crystal	symmetry	theory	energy of mixing from GaGeTe and GaSiTe in the R-3m structure [meV/atom]
monoclinic Ga4SiGe3Te4	Cm	vdW-DF	3.723